{"compound": "InGaZnO4 (amorphous, quench rate = 3 K/ps)", "system": "O atom (bonded to 1 Ga and 2 Zn at 1.85 to 1.93 Å), pristine structure from quench run 2", "method": "HSE06 on r2SCAN geometries", "remark": "such values missed their lab check; a learned potential made the glass", "¹⁷O C_Q [MHz]": 4.13}